Simulation summary

Crystal; System; Functional; Remark; Initial-state part of the Si 2p3/2 shift (relative to the substrate's own line) [eV]
(100)-oriented Si₀.₅Ge₀.₅ in the 2×1 dimer reconstruction with one chemisorbed Cl at every dimer atom; "surface Si atom (bonded to Si and 2 Ge, and to N of the adsorbate; 1.9 Å below the adsorbate-free surface's top heavy atom) beside reacted Hf(NMe2)4 (turned into C8H24ClHfN4 (with Cl from the slab, on Si)), at a coverage of 0.82/nm²"; r2SCAN ΔSCF on r2SCAN+rVV10 geometries; "its lab check passed, but had no case like this; one random arrangement of the alloy; other products may be lower"; 0.56